Calculated properties

| formula | symmetry | system | theory | remark | engineering shear strain at peak shear stress [%] |
|---|---|---|---|---|---|
| WC | P-6m2 | WC-type structure, in shear on (11-20) along [0001], other stresses relaxed | r2SCAN meta-GGA | not checked against measurements | 21 |
| N4Si3 | P31c, No. 159 | α-Si3N4-type, (0001)[11-20] shear, other stresses relaxed | RPBE | not checked against measurements; the indices depend on the axes' setting, which may be turned 180° about c from the usual one | 35 |